Simulation summary

hybrid DFT (HSE06) run on strontium hafnium nitride (SrHf3N4) (P6_3/mmc, no. 194), point defect V_N^{×} (3-fold site), 48-atom supercell, referenced to the pure elements (remark: doubtful: it includes the strain energy of another functional's geometry) finished: formation energy E_f = 3.9 eV
vdW-DF3-opt2 run on intermetallic Ca4Cu (P-1, no. 2), point defect B_i^{×}, 30-atom supercell, Cu-rich conditions (remark: doubtful: it includes the strain energy of another functional's geometry) finished: formation energy E_f = 0.9 eV
hybrid DFT (HSE06) run on NbWSi3C5 (P3m1, no. 156), point defect V_Nb^{×}, 40-atom supercell, referenced to the pure elements (remark: doubtful: it includes the strain energy of another functional's geometry) finished: formation energy E_f = 3.9 eV
DFT (r2SCAN) run on YGaGe (P3m1), neutral Ga-on-Ge antisite, 24-atom cell, from the pure elements finished: formation energy E_f = -0.2 eV
rev-vdW-DF2 run on H8CdC4N6S4 (P-1, no. 2), point defect S_C^{×} (2-fold site), 46-atom supercell, referenced to the pure elements finished: formation energy E_f = 0.9 eV
DFT (r2SCAN) run on Hf4C3S (R-3m), neutral H interstitial, 32-atom cell, from the pure elements finished: formation energy E_f = 1.3 eV
DFT (PBEsol) run on In4Al2N5As (Cm, no. 8), point defect V_N^{×} (next to 1 Al), 36-atom supercell, referenced to the pure elements finished: formation energy E_f = 2.2 eV
MACE-MPA-0 (machine-learned potential) run on cesium cadmium sulfide (Cs2CdS2) (Ibam, no. 72), point defect V_Cd^{×}, 50-atom supercell, referenced to the pure elements finished: formation energy E_f = 1.9 eV
SevenNet-0 (machine-learned potential) run on magnesium zinc oxide (MgZn6O7) (Imm2, no. 44), point defect V_Zn^{×} (site 1 of 3), 28-atom supercell, referenced to the pure elements finished: formation energy E_f = 5.6 eV
DFT (PBEsol) run on intermetallic V3PdCu (I4mm, no. 107), point defect v_Pd^{×}, 25-atom supercell, referenced to the pure elements finished: formation energy E_f = 2.1 eV
DFT (PBEsol) run on Pd12Au3Sb (P4/mmm), neutral Sb-on-Pd antisite (site 3 of 5), 32-atom cell, from the pure elements finished: formation energy E_f = -1.1 eV
vdW-DF3-opt2 run on intermetallic CaIr2In7 (I4/mmm, no. 139), point defect V_Ir^{×}, 30-atom supercell, referenced to the pure elements (remark: doubtful: it includes the strain energy of another functional's geometry) finished: formation energy E_f = 0.6 eV
mBEEF run on In2Ga2SSe3 (P1, no. 1), point defect V_Se^{×} (site 4 of 6), 32-atom supercell, referenced to the pure elements (remark: doubtful: it includes the strain energy of another functional's geometry) finished: formation energy E_f = 2.3 eV
hybrid DFT (HSE06) run on SrO4Cl2, neutral O vacancy in a sheet, 28-atom cell, from the pure elements (remark: doubtful: it includes the strain energy of another functional's geometry) finished: formation energy E_f = 0.3 eV
DFT (LDA) run on cadmium iodide (CdI2), point defect V_Cd^{×} in a sheet, 36-atom supercell, I-rich conditions finished: formation energy E_f = 0.6 eV
DFT (LDA) run on HgZn2SeTe2 (I-4m2, no. 119), point defect V_Zn^{×}, 30-atom supercell, referenced to the pure elements (remark: doubtful: it includes the strain energy of another functional's geometry) finished: formation energy E_f = 2.2 eV
SevenNet-l3i5+D3(BJ) (machine-learned potential) run on cadmium tin oxide (CdSnO2) (P1, no. 1), point defect V_O^{×} (next to 3 Cd and 1 Sn), 24-atom supercell, referenced to the pure elements finished: formation energy E_f = 2.4 eV
PET-OMAD-S (machine-learned potential) run on intermetallic Mg3Y3Au2Ga (P-62m, no. 189), point defect V_Y^{×}, 27-atom supercell, referenced to the pure elements finished: formation energy E_f = 2.5 eV
DFT (PBEsol) run on intermetallic YNi2Ga (P6_3/mmc, no. 194), point defect Ni_Y^{×}, 32-atom supercell, referenced to the pure elements finished: formation energy E_f = 3.2 eV
OFR2 run on indium aluminum arsenide (InAl3As4) (I2_12_12_1, no. 24), point defect As_In^{×}, 32-atom supercell, referenced to the pure elements (remark: doubtful: it includes the strain energy of another functional's geometry) finished: formation energy E_f = 1.9 eV
vdW-DF3-opt2 run on SiSn (Imm2), neutral Si vacancy (site 4 of 5), 30-atom cell, Sn-rich (remark: doubtful: it includes the strain energy of another functional's geometry) finished: formation energy E_f = 1.4 eV
DFT (r2SCAN) run on HfCo2 (Fd-3m), neutral Co vacancy, 24-atom cell, Hf-rich (remark: doubtful: the cells may differ in a second way, such as a distortion that only some of them made, so their differences needn't come from the stated change) finished: formation energy E_f = 0.2 eV
DFT (r2SCAN) run on iridium platinum antimonide (IrPt3Sb8) (R-3, no. 148), point defect V_Pt^{×}, 24-atom supercell, referenced to the pure elements finished: formation energy E_f = 3.6 eV
DFT (PBEsol) run on Pt5Cu3 (R-3m), neutral Pt vacancy (site 1 of 3), 32-atom cell, Cu-rich (remark: doubtful) finished: formation energy E_f = 1.5 eV
r2SCAN+D3(BJ) run on In4Al3P4As3 (P1), neutral As vacancy (next to 3 Al and 1 In), 28-atom cell, from the pure elements (remark: doubtful: it includes the strain energy of another functional's geometry) finished: formation energy E_f = 4.3 eV
SOGGA run on Sr2Pd4Ge3Si (P-4m2, no. 115), point defect V_Sr^{×}, 30-atom supercell, referenced to the pure elements (remark: doubtful: it includes the strain energy of another functional's geometry) finished: formation energy E_f = 4.0 eV
PET-OMAD-S (machine-learned potential) run on intermetallic Rh6PtGa (C2/m, no. 12), point defect Ga_Rh^{×} (next to 2 Ga, 2 Pt and 8 Rh), 32-atom supercell, referenced to the pure elements finished: formation energy E_f = -1.0 eV
PET-OMat-S (machine-learned potential) run on Zn6Se5Te (P31m, no. 157), point defect Te_Se^{×} (site 2 of 2), 36-atom supercell, referenced to the pure elements finished: formation energy E_f = 0.6 eV
r2SCAN+rVV10 run on Ti2Mn2Rh2GaAl (P-4m2, no. 115), point defect V_Ti^{×} (site 1 of 2), 32-atom supercell, referenced to the pure elements (remark: doubtful: it includes the strain energy of another functional's geometry) finished: formation energy E_f = 0.3 eV
SOGGA run on rubidium magnesium zinc fluoride (Rb2MgZnF6) (P4/mmm, no. 123), point defect Mg_i^{×}, 30-atom supercell, referenced to the pure elements (remark: doubtful: it includes the strain energy of another functional's geometry) finished: formation energy E_f = 1.5 eV
PET-OMat-S (machine-learned potential) run on Pb4S3Se (Cmmm, no. 65), point defect S_Pb^{×} (next to 4 S and 2 Se), 32-atom supercell, referenced to the pure elements finished: formation energy E_f = 2.6 eV
hybrid DFT (HSE06) run on intermetallic Ag6InAl (R-3, no. 148), point defect V_In^{×}, 32-atom supercell, referenced to the pure elements (remark: doubtful: it includes the strain energy of another functional's geometry) finished: formation energy E_f = 1.3 eV